DFT results

Formula	Case	Functional	Remark	Result
Au_5 on clean TiN(100)	lowest form found, unreacted with the surface	r²SCAN+rVV10	this method missed its lab check; a larger cell may hold a lower, longer shape; the program warned about an electronic state	energy gain per atom on clustering of isolated adatoms (positive if clustering is favorable) 0.28 eV; detachment energy of one atom to an isolated adatom 0.40 eV
CoSi2(110) slab with one C atom substituted at the Si site 1.9 Å below its Co/Si-terminated surface	-	BEEF-vdW on rescaled rev-vdW-DF2 geometries	the same calculation in rev-vdW-DF2 missed its lab check on pure metals	substitution energy of C for Si (C referenced to gas-phase CH4 minus 2 H2, Si to solid Si) 3.46 eV; energy change on moving the impurity to this site from an equivalent site 3.8 Å below the surface -0.35 eV
amorphous HfO2 with 6.7 OH/nm²	reaction O-H* + Hf(NMe2)4 → O-Hf(NMe2)3* + HNMe2 (Hf(NMe2)4 = tetrakis(dimethylamido)hafnium) at a full inhibitor layer of methanesulfonic acid (bound by MeSO3H + OH* → CH3SO3* + H2O; 4.2 per nm²), less one molecule per cell,, 1.19 nm² cell, gas at 10 Pa	transition-state theory on r²SCAN+rVV10	not checked against measurements; an unconfirmed saddle; one patch of a glass that a learned potential made; the reference layer relaxed to a lower form; the separated products may be too high; with estimated vibrations	log10 of the site-normalized net reaction rate in s⁻¹ at 150 °C, with competing channels neglected -2.6; log10 of the site-normalized net reaction rate in s⁻¹ at 250 °C, with competing channels neglected -3.5; log10 of the site-normalized net reaction rate in s⁻¹ at 350 °C, with competing channels neglected -4.1
gaseous RhOF2	name: difluorooxorhodium	binary-encounter-Bethe (BEB) theory on Hartree-Fock orbitals with an ωB97M-V threshold	not checked against measurements; Hartree-Fock's electronic state may differ from DFT's	Maxwellian electron-impact ionization rate coefficient at Te = 2 eV 3.3e-17 m³/s; Maxwellian electron-impact ionization rate coefficient at Te = 3 eV 4.1e-16 m³/s; Maxwellian electron-impact ionization rate coefficient at Te = 5 eV 4.1e-15 m³/s; Maxwellian electron-impact ionization rate coefficient at Te = 10 eV 3.1e-14 m³/s
prereaction complex for the addition MoO2Cl2(g) + HCHO(g) → Mo(HCOO)(OH)Cl2(g)	singlet	ωB97X-D3(BJ)	-	S − ΣS(free reactants) at 298 K, 1 bar -144.9 J/(mol K); length of the extra molybdenum-oxygen bond connecting the two reaction partners 2.56 Å; Mo-O Mayer bond order (extra bond between the reactants) 0.19; Σq_Hirshfeld (atoms of reactant 1) -0.14 e
N* on Si-terminated ZrSi2(021)	axes c < a < b, 1.6 N atoms/nm², most stable site	rev-vdW-DF2	-	maximum displacement of the host atoms 0.16 Å; strain energy in the host matrix 0.20 eV
the second transition state in the aqueous cleavage of the Si-H bond of Si(SiH3)(PH2)(OH)-H (a cluster model of silicon with phosphorus) by OH⁻	3 further explicit waters, etchant at 1 mol/L, associative path; at this point: Si-H breaks	B3LYP-D4/C-PCM	-	Si-H bond distance (bond to the leaving group) 2.198 Å; abs(ν_imag) 300 1/cm
sapphire (Al2O3)	La_Al defect, charge +1, spin 1/2, about C1 symmetry, nucleus: O with 4 Al at 1.86 to 1.98 Å, 2.59 Å from the atom with the most spin	PBEsol on HSE06 geometries	-	¹⁷O Fermi contact term -1.92 MHz; anisotropic part b of the ¹⁷O hyperfine interaction (A∥ = a_iso + 2b) -5.85 MHz; ¹⁷O quadrupolar coupling constant CQ 1.95 MHz; net spin within the atom's Voronoi cell 0.035 electrons
lone tungsten (W) atom on free-standing pristine monolayer 1H-WSe2, lattice stretched 2% in both in-plane directions	-	RPBE on r²SCAN+rVV10 geometries	not checked against measurements; the top is a crossing of two electronic states; assumes that the spin changes freely; a lower state that displaces an atom of the sheet isn't counted	permeation barrier across the sheet, referenced to the lowest-energy site 2.50 eV
6-atom Al cluster on bare distorted cubic TaN(100)	unreacted with the surface	GGA-PBEsol	the same calculation in r2SCAN+rVV10 missed its lab check; a larger cell may hold a lower, longer shape; a soft, vacancy-free slab, unlike the real crystal	energy of the heaped or upright form less the flat-lying form 0.00 eV
HfO2 (polar orthorhombic, No. 29) doped with La and W on 6.25% and 3.12% of the cation sites respectively	stress-free, one quasi-random Hf29La2WO64 cell, uniform polarization reversal with the polar and spacer layers swapping roles	HSE06 on r²SCAN+rVV10 geometries	another path to the same state is lower	computed bandgap (at the transition state) 4.4 eV
clean (110) facet of W	reaction Hf(NMe2)4 → C8H23HfN4* + H* (by C-H scission; Hf(NMe2)4 = tetrakis(dimethylamido)hafnium) at a full inhibitor layer of isopropanol (bound by iPrOH → C3H7O* + ½ H2; 4.0 per nm²), 1.48 nm² cell, gas at 10 Pa	transition-state theory on optB88-vdW//r²SCAN+rVV10	not checked against measurements; other bonds change too; with estimated vibrations	log10 of the reverse rate constant in s⁻¹ at 250 °C 0.8